| formula | case | method | remark | Si 2p3/2 BE (vs. E_vac of the adsorbate-free surface, one-point calibration to experiment) [eV] | Si 2p3/2 binding energy shift relative to the substrate peak [eV] | Si 2p3/2 core-level shift excluding final-state screening, relative to the same line of the substrate [eV] | Si 2p3/2 final-state shift vs. the substrate line [eV] |
|---|---|---|---|---|---|---|---|
| bare Si(100), with buckled dimers (p(2×2)) | surface Si atom (bonded to 3 Si, and to N of the adsorbate; 0.5 Å below the adsorbate-free surface's top heavy atom) beside intact adsorbed N2H4, coverage 0.85 per nm² | r2SCAN ΔSCF on r2SCAN+rVV10 geometries | at best metastable, as a reacted form is lower | 104.95 | 0.70 | 0.55 | 0.15 |